When AlAs (F-43m) at ambient pressure is measured, the smallest direct gap is 3.0 eV (298 K). When zincblende AlAs (F-43m, No. 216) (at p = 6 GPa) is calculated with GW (G0W0@LDA), the computed min. direct gap is 2.992 eV.
As measured, Zr (hcp, P63/mmc) at ambient pressure has a density of 6506 kg/m³. As measured, Zr (α, hcp, P63/mmc) at ambient pressure has a = 3.233, c = 5.147 Å (298 K). We ran DFT-PBEsol on hcp Zr (at p = 8 GPa) and found that its lattice parameter a is 3.094 Å, its lattice parameter c is 5.039 Å, its density is 7.254 g/cm^3, its nearest-neighbor distance averaged over all atoms is 3.089 Å, its shortest Zr–neighbor distance in the first coordination shell is 3.089 Å and its largest Zr–ligand distance in the first coordination shell is 3.094 Å.
We ran DFT-PBEsol on NbVO<sub>4</sub> (I4<sub>1</sub>md, No. 109) (AFM stacking of FM (001) layers) and found that its maximum atom-resolved spin moment is 1.410 Bohr magnetons and its energy relative to the solution obtained from ferromagnetic initial spins is 110.1 meV per V atom.
We ran DFT-PBEsol on WTi (Cmmm, No. 65) ((001) plane strained biaxially by -3%) and found that its largest W–ligand distance in the first coordination shell is 2.745 Å and its (001) out-of-plane strain is 3.289 %.
We ran DFT-PBE on Zn<sub>3</sub>Cd<sub>3</sub>SSe<sub>5</sub> (P3m1, No. 156) and found that its computed E<sub>g</sub> is 0.7 eV.
We ran PET-MAD-S 1.6 (machine-learned potential) on AlBaS<sub>2</sub>F (P4/mmm, No. 123) and found that its shear modulus (VRH average) is 56.24 GPa, its E<sub>VRH</sub> is 137.5 GPa, its elastic modulus C<sub>11</sub> is 145.3 GPa, its elastic modulus C<sub>12</sub> is 52.56 GPa, its elastic modulus C<sub>13</sub> is 53.50 GPa and its elastic modulus C<sub>33</sub> is 132.7 GPa.
When WMo3Se8 (Pmm2) is calculated with GFN1-xTB (tight binding) (remark: doubtful), the electron band mass is 1.11 m₀.
We ran SevenNet-l3i5 (machine-learned potential) on PdPtCo<sub>2</sub> (P4mm, No. 99) and found that its bulk modulus K is 176 GPa.